Relaxed structures from a DFT study of Ge on B's site at the As core of the 30° Shockley partial in BAs (F-43m)

They can include metastable forms and reference structures, such as a clean host or a free molecule. Learned potentials proposed many of the starting structures, and made any amorphous part.

The defect in the dipole's cell (As288B287Ge, charge +1), relaxed in r2SCAN:
576
Lattice="18.0959 -16.6167 0.8433 17.1672 16.6167 -0.6945 0 0 13.5337" pbc="T T T"
As 10.554 7.963 -0.269
B 12.531 8.642 -0.17
B 24.257 8.628 -0.207
B 14.581 3.107 -0.063
As 14.53 5.182 -0.116
As 20.399 5.176 -0.093
B 16.486 5.866 -0.092
B 22.337 5.871 -0.136
As 16.465 7.938 -0.104
As 22.316 7.931 -0.144
B 18.42 8.622 -0.098
As 12.546 10.725 -0.148
As 18.422 10.693 -0.074
B 14.524 11.401 -0.084
B 20.374 11.376 -0.091
As 18.512 2.413 -0.022
B 20.446 3.109 -0.047
As 20.392 13.447 -0.033
As 14.57 13.475 -0.015
B 16.545 14.168 0.011
As 16.672 -0.354 0.087
B 12.836 0.331 0.096
B 18.599 0.342 0.065
B 22.657 -2.405 0.222
B 10.954 -2.529 0.279
As 10.991 -0.468 0.308
As 24.709 -5.846 0.377
B 9.051 -5.32 0.412
As 9.051 -3.304 0.423
As 26.688 -3.014 0.42
As 7.086 -5.948 0.506
B 26.683 -5.125 0.469
B 5.164 -2.482 0.62
B 28.708 -2.373 0.774
As 5.174 -0.374 0.779
B 3.306 0.357 0.848
As 34.769 -0.355 0.976
B 32.854 0.353 1.02
As 3.534 2.439 1.012
B 5.542 3.119 1.087
As 28.854 -0.294 1.156
As 5.588 5.2 1.158
B 29.114 3.183 1.296
As 29.139 5.23 1.324
B 7.568 5.88 1.326
B 25.252 5.907 1.445
B 9.565 8.67 1.389
As 9.648 2.366 1.487
As 27.181 2.521 1.488
As 11.563 5.176 1.491
As 23.322 5.191 1.542
As 13.517 7.948 1.539
As 25.239 7.953 1.454
As 21.437 2.42 1.645
B 11.607 3.095 1.56
B 23.361 3.126 1.583
As 17.473 5.175 1.609
B 13.53 5.869 1.555
B 19.419 5.863 1.599
As 19.396 7.93 1.589
B 15.483 8.63 1.583
B 21.342 8.616 1.56
As 15.493 10.706 1.609
As 21.338 10.677 1.581
B 17.456 11.392 1.629
B 21.536 0.35 1.727
As 15.58 2.413 1.659
B 17.524 3.106 1.657
As 17.493 13.465 1.692
B 19.449 14.16 1.686
B 17.747 -13.473 1.847
As 8.072 -0.583 1.82
As 13.782 -0.365 1.818
As 19.606 -0.349 1.759
As 25.399 -0.293 1.752
B 9.888 0.305 1.847
B 15.701 0.343 1.775
As 15.79 -14.174 1.855
As 17.796 -11.402 1.907
B 19.758 -10.71 1.924
As 19.778 -8.636 1.948
B 15.867 -7.948 1.945
As 15.855 -5.881 1.934
B 17.799 -5.185 1.921
As 17.758 -3.115 1.872
B 13.849 -2.441 1.889
B 19.701 -2.42 1.868
B 13.915 -10.702 1.959
As 13.922 -8.642 1.977
B 21.742 -7.946 1.99
As 21.738 -5.868 1.972
B 11.953 -5.235 2
B 23.699 -5.168 2.034
As 11.931 -3.177 1.97
As 23.668 -3.089 1.964
B 25.621 -2.355 2.021
As 25.689 -8.643 2.14
B 10.024 -7.991 2.082
As 10.018 -5.946 2.094
B 8.064 -2.592 2.108
As 27.678 -5.847 2.206
B 6.114 -5.264 2.221
B 27.168 0.57 2.174
As 6.12 -3.213 2.263
B 29.665 -5.189 2.376
B 6.321 0.319 2.436
As 29.706 -3.11 2.451
B 31.709 -2.439 2.528
As 2.361 -0.361 2.518
B 0.45 0.351 2.56
As 31.903 -0.354 2.698
B 30.027 0.349 2.777
As 6.545 2.39 2.77
As 30.08 2.452 2.929
B 28.169 5.917 3.038
B 8.57 3.033 3.08
B 26.209 3.284 3.14
As 8.575 5.147 3.05
As 26.208 5.287 3.134
B 10.552 5.859 3.146
As 10.553 7.958 3.114
B 22.345 5.871 3.246
As 22.321 7.932 3.239
B 12.528 8.641 3.215
B 24.266 8.62 3.175
As 12.543 10.726 3.239
As 12.623 2.403 3.3
As 24.327 2.457 3.279
B 14.577 3.104 3.324
B 20.454 3.108 3.335
As 14.526 5.178 3.267
As 20.405 5.176 3.29
B 16.484 5.865 3.291
As 16.465 7.938 3.278
B 18.421 8.624 3.284
As 18.426 10.696 3.308
B 14.52 11.401 3.304
B 20.381 11.382 3.291
As 20.411 13.455 3.346
B 18.626 0.343 3.446
B 24.363 0.368 3.39
As 18.52 2.414 3.36
As 14.562 13.476 3.376
B 16.536 14.168 3.402
As 18.695 -14.175 3.528
As 16.698 -0.352 3.468
As 22.48 -0.335 3.457
B 12.747 0.333 3.48
B 14.848 -13.466 3.575
B 20.671 -13.473 3.554
As 14.88 -11.4 3.629
As 20.728 -11.4 3.618
B 16.829 -10.708 3.61
As 16.843 -8.638 3.632
B 18.796 -7.946 3.636
As 18.786 -5.875 3.622
B 14.874 -5.196 3.627
B 20.739 -5.183 3.643
As 14.838 -3.128 3.581
As 20.698 -3.112 3.586
B 10.928 -2.472 3.649
B 16.771 -2.424 3.552
B 22.643 -2.404 3.609
As 10.813 -0.402 3.573
B 22.703 -10.717 3.68
As 11.006 -8.658 3.749
As 22.73 -8.633 3.699
B 12.948 -7.962 3.683
As 12.939 -5.905 3.676
B 24.702 -7.94 3.796
As 24.711 -5.846 3.761
B 9.029 -5.253 3.799
As 9.017 -3.19 3.807
As 26.702 -3.028 3.798
As 7.088 -5.941 3.889
B 26.688 -5.132 3.85
B 5.199 -2.48 3.999
B 27.229 0.565 3.998
B 28.736 -2.39 4.136
As 5.323 -0.392 4.118
B 3.4 0.345 4.192
As 34.741 -0.355 4.388
As 28.986 -0.318 4.417
B 32.822 0.352 4.436
As 3.552 2.432 4.385
B 5.551 3.111 4.456
As 5.594 5.194 4.533
B 29.134 3.19 4.647
As 27.214 2.512 4.718
As 29.146 5.234 4.698
B 7.578 5.861 4.694
B 9.564 8.668 4.771
As 9.62 2.36 4.874
B 11.595 3.087 4.94
As 11.559 5.17 4.873
As 23.32 5.194 4.934
B 13.528 5.865 4.938
B 25.251 5.911 4.858
As 13.517 7.945 4.921
As 25.24 7.957 4.857
B 21.342 8.616 4.942
As 25.525 -0.279 5.012
As 15.584 2.414 5.037
As 21.433 2.421 5.037
B 17.526 3.106 5.038
B 23.356 3.129 4.974
As 17.474 5.176 4.99
B 19.42 5.864 4.981
As 19.396 7.93 4.971
B 15.484 8.628 4.965
As 15.496 10.703 4.991
As 21.337 10.677 4.965
B 17.46 11.391 5.01
B 15.699 0.343 5.135
B 21.52 0.35 5.137
As 17.501 13.465 5.071
B 19.46 14.161 5.062
As 15.782 -14.174 5.248
B 17.741 -13.472 5.237
As 13.777 -0.362 5.16
As 19.599 -0.349 5.162
B 9.789 0.302 5.234
As 17.793 -11.401 5.293
B 13.919 -10.702 5.338
B 19.755 -10.707 5.31
As 19.777 -8.633 5.333
B 15.868 -7.948 5.329
As 15.857 -5.882 5.318
B 17.8 -5.186 5.306
As 11.926 -3.157 5.325
As 17.759 -3.117 5.257
As 23.681 -3.076 5.341
B 13.848 -2.436 5.262
B 19.699 -2.42 5.255
As 13.926 -8.645 5.36
B 21.742 -7.942 5.374
As 21.741 -5.862 5.355
B 11.952 -5.224 5.369
B 23.705 -5.158 5.414
B 25.646 -2.342 5.384
As 25.693 -8.653 5.517
B 10.025 -7.989 5.455
As 10.021 -5.943 5.455
As 27.674 -5.847 5.592
B 6.112 -5.264 5.607
B 8.041 -2.568 5.555
As 6.113 -3.214 5.658
B 29.658 -5.184 5.765
As 29.693 -3.1 5.846
B 31.69 -2.432 5.92
As 8.029 -0.561 5.905
As 2.408 -0.361 5.872
B 6.228 0.337 5.86
B 0.492 0.351 5.921
As 31.802 -0.341 6.113
B 29.854 0.383 6.2
As 6.524 2.402 6.161
As 30.031 2.464 6.319
As 8.571 5.152 6.432
B 28.175 5.905 6.42
B 8.562 3.043 6.462
B 26.27 3.114 6.512
As 26.243 5.196 6.51
B 10.552 5.861 6.527
As 10.554 7.958 6.495
As 14.531 5.182 6.649
B 22.339 5.874 6.63
As 22.319 7.934 6.622
B 12.53 8.64 6.596
B 24.259 8.634 6.558
As 12.546 10.723 6.618
B 24.514 0.381 6.739
As 12.635 2.408 6.672
As 18.514 2.414 6.744
As 24.349 2.44 6.654
B 14.584 3.109 6.703
B 20.448 3.11 6.719
As 20.4 5.178 6.674
B 16.487 5.868 6.673
As 16.466 7.939 6.662
B 18.422 8.625 6.668
As 18.425 10.695 6.692
B 14.524 11.4 6.682
B 20.377 11.381 6.675
As 20.4 13.453 6.732
As 16.68 -0.353 6.845
As 22.562 -0.336 6.819
B 12.809 0.337 6.83
B 18.605 0.343 6.829
As 14.57 13.475 6.751
B 16.545 14.168 6.778
As 18.708 -14.175 6.906
B 20.68 -13.475 6.929
B 16.766 -2.425 6.934
As 10.914 -0.389 6.874
B 14.824 -13.472 6.964
As 14.872 -11.403 7.015
As 20.732 -11.402 6.997
B 16.825 -10.71 6.995
As 16.842 -8.639 7.017
B 18.796 -7.945 7.02
As 12.934 -5.908 7.049
As 18.788 -5.873 7.006
B 14.87 -5.197 7.008
B 20.743 -5.18 7.027
As 14.833 -3.128 6.958
As 20.705 -3.107 6.968
B 10.943 -2.48 7.015
B 22.657 -2.404 6.989
B 22.707 -10.719 7.057
As 11 -8.657 7.131
As 22.731 -8.634 7.079
B 12.945 -7.966 7.062
As 24.708 -5.844 7.141
B 24.702 -7.939 7.171
B 9.052 -5.307 7.172
B 26.682 -5.124 7.235
As 9.055 -3.287 7.169
As 26.688 -3.013 7.187
As 7.09 -5.94 7.269
B 5.175 -2.474 7.382
B 28.708 -2.372 7.541
As 5.225 -0.37 7.519
B 3.341 0.354 7.602
As 34.769 -0.355 7.742
B 32.855 0.353 7.787
As 3.54 2.439 7.774
B 5.543 3.121 7.844
As 28.853 -0.294 7.924
As 5.589 5.202 7.918
B 29.114 3.183 8.064
As 29.139 5.23 8.092
B 7.569 5.886 8.063
B 9.565 8.672 8.15
As 9.653 2.383 8.238
B 25.253 5.908 8.212
As 25.24 7.955 8.22
As 27.181 2.521 8.255
B 11.613 3.104 8.314
B 23.361 3.126 8.35
As 11.568 5.183 8.252
As 23.322 5.192 8.308
B 13.534 5.873 8.32
As 13.519 7.951 8.304
B 15.485 8.633 8.349
B 21.344 8.619 8.326
As 21.341 10.681 8.346
As 15.584 2.416 8.421
As 21.437 2.421 8.412
B 17.526 3.107 8.423
As 17.474 5.177 8.374
B 19.421 5.865 8.366
As 19.398 7.932 8.355
As 15.495 10.708 8.375
B 17.458 11.393 8.394
B 19.454 14.162 8.449
As 8.097 -0.562 8.51
As 13.788 -0.364 8.54
As 19.605 -0.349 8.526
As 25.399 -0.293 8.52
B 9.909 0.32 8.505
B 15.705 0.345 8.524
B 21.536 0.35 8.495
As 17.496 13.467 8.457
As 15.79 -14.174 8.623
B 17.747 -13.473 8.613
As 17.758 -3.115 8.638
B 13.851 -2.44 8.646
B 19.701 -2.42 8.635
As 17.796 -11.402 8.674
B 13.915 -10.702 8.726
B 19.758 -10.71 8.691
As 13.922 -8.642 8.744
As 19.778 -8.635 8.716
B 15.867 -7.948 8.713
As 15.855 -5.881 8.7
As 21.738 -5.868 8.739
B 11.955 -5.238 8.748
B 17.8 -5.185 8.688
As 11.935 -3.182 8.692
As 23.668 -3.089 8.731
B 10.023 -7.986 8.848
B 21.742 -7.946 8.756
B 23.699 -5.168 8.8
B 8.07 -2.567 8.85
B 25.621 -2.355 8.788
As 25.689 -8.639 8.893
As 10.018 -5.938 8.854
B 27.168 0.57 8.942
As 27.678 -5.846 8.971
B 6.119 -5.257 8.985
As 6.129 -3.203 9.023
B 29.665 -5.188 9.141
As 29.706 -3.109 9.217
B 6.355 0.325 9.19
B 31.71 -2.439 9.294
As 2.376 -0.36 9.273
B 0.46 0.351 9.32
As 31.903 -0.354 9.464
B 30.027 0.349 9.544
As 6.543 2.402 9.528
As 30.08 2.452 9.696
B 8.548 3.106 9.788
As 8.566 5.196 9.79
B 28.169 5.919 9.805
B 26.208 3.285 9.907
As 26.208 5.288 9.901
B 10.558 5.875 9.904
As 10.556 7.969 9.878
B 24.267 8.621 9.941
As 24.327 2.457 10.046
As 14.531 5.184 10.032
B 22.345 5.871 10.013
As 16.467 7.94 10.044
As 22.321 7.932 10.005
B 12.532 8.647 9.981
As 12.545 10.73 10.005
As 10.939 -0.468 10.111
As 12.628 2.414 10.053
As 18.518 2.414 10.127
B 14.583 3.109 10.089
B 20.454 3.108 10.102
As 20.404 5.176 10.057
B 16.487 5.868 10.057
B 18.422 8.625 10.051
As 18.427 10.697 10.074
B 14.522 11.403 10.07
B 20.381 11.382 10.056
As 14.564 13.478 10.142
As 20.411 13.455 10.111
As 16.689 -0.352 10.231
As 22.479 -0.336 10.225
B 12.806 0.342 10.216
B 18.62 0.343 10.211
B 24.363 0.368 10.158
B 16.538 14.168 10.167
As 18.698 -14.175 10.293
B 14.848 -13.466 10.342
B 20.673 -13.474 10.317
As 14.836 -3.127 10.343
B 16.769 -2.424 10.318
As 14.88 -11.399 10.397
As 20.729 -11.401 10.383
B 16.83 -10.707 10.377
B 22.705 -10.717 10.443
As 16.843 -8.637 10.4
B 12.947 -7.958 10.448
B 18.796 -7.946 10.403
As 12.937 -5.899 10.436
As 18.786 -5.874 10.39
B 14.873 -5.195 10.392
B 20.739 -5.183 10.411
As 20.697 -3.112 10.354
B 10.949 -2.511 10.383
B 22.643 -2.405 10.376
As 11.005 -8.655 10.514
As 22.73 -8.633 10.465
As 24.711 -5.847 10.526
B 24.703 -7.942 10.557
B 9.028 -5.242 10.564
B 26.689 -5.132 10.616
As 9.014 -3.171 10.56
As 26.703 -3.028 10.564
As 7.087 -5.94 10.653
B 5.201 -2.484 10.761
B 27.229 0.565 10.765
B 28.736 -2.39 10.903
As 5.325 -0.394 10.872
B 3.401 0.344 10.952
As 3.551 2.432 11.149
As 34.746 -0.355 11.15
As 28.986 -0.318 11.184
B 32.825 0.352 11.2
B 5.549 3.114 11.219
As 5.593 5.197 11.299
B 29.134 3.191 11.414
As 27.214 2.513 11.485
As 29.146 5.235 11.464
B 7.574 5.872 11.458
B 9.565 8.671 11.538
As 9.591 2.619 11.58
As 11.578 5.208 11.639
B 25.251 5.912 11.624
As 25.239 7.957 11.623
B 11.626 3.133 11.697
B 23.356 3.128 11.741
As 23.32 5.193 11.701
B 13.543 5.883 11.705
B 19.418 5.861 11.748
As 19.393 7.927 11.738
As 13.524 7.957 11.688
B 15.489 8.635 11.732
B 21.338 8.609 11.709
As 21.329 10.667 11.732
As 25.525 -0.279 11.779
As 15.582 2.413 11.804
As 21.432 2.421 11.804
B 17.525 3.105 11.806
As 17.472 5.174 11.758
As 15.498 10.707 11.758
B 17.461 11.393 11.777
As 17.501 13.466 11.837
B 19.46 14.16 11.829
As 13.775 -0.368 11.933
As 19.594 -0.349 11.929
B 15.696 0.342 11.905
B 21.516 0.35 11.903
As 15.783 -14.174 12.014
B 17.743 -13.472 12.002
As 17.755 -3.115 12.024
B 13.851 -2.439 12.029
B 19.697 -2.42 12.023
Ge 9.771 0.325 11.968
As 17.794 -11.401 12.059
B 13.918 -10.699 12.105
B 19.756 -10.708 12.076
As 13.924 -8.64 12.127
As 19.778 -8.633 12.099
B 15.867 -7.946 12.096
B 21.743 -7.943 12.141
As 15.854 -5.88 12.085
As 21.741 -5.863 12.122
B 11.951 -5.222 12.135
B 17.798 -5.185 12.073
As 11.931 -3.156 12.091
As 23.681 -3.077 12.109
B 10.024 -7.987 12.22
As 10.019 -5.939 12.221
B 23.706 -5.161 12.181
B 25.646 -2.343 12.151
As 25.691 -8.646 12.284
B 8.021 -2.615 12.339
As 27.675 -5.845 12.359
B 6.102 -5.285 12.374
As 6.091 -3.245 12.425
B 29.659 -5.183 12.532
As 29.693 -3.099 12.613
As 2.405 -0.362 12.636
B 31.691 -2.432 12.686
B 6.143 0.343 12.652
B 0.49 0.351 12.685
As 7.845 -0.654 12.829
As 31.804 -0.341 12.879
As 6.509 2.403 12.931
B 29.856 0.383 12.966
As 30.031 2.464 13.086
As 8.558 5.181 13.218
B 28.175 5.906 13.186
B 8.54 3.081 13.25
B 26.27 3.115 13.278
As 26.242 5.197 13.277
B 10.553 5.866 13.3
As 12.627 2.406 13.449
As 24.349 2.44 13.421
B 24.514 0.381 13.506
As 22.561 -0.336 13.585
As 18.708 -14.175 13.672
B 14.825 -13.472 13.73
B 20.681 -13.476 13.696
As 14.83 -3.126 13.731
As 20.704 -3.107 13.735
B 16.763 -2.425 13.703
As 14.872 -11.402 13.781
As 20.733 -11.402 13.764
B 16.825 -10.71 13.761
B 22.708 -10.72 13.827
As 16.842 -8.638 13.783
As 22.731 -8.635 13.848
B 12.943 -7.961 13.831
B 18.796 -7.946 13.787
As 12.931 -5.899 13.823
As 18.788 -5.873 13.773
B 14.868 -5.195 13.777
B 20.743 -5.18 13.793
As 10.999 -8.656 13.897
B 24.703 -7.942 13.944
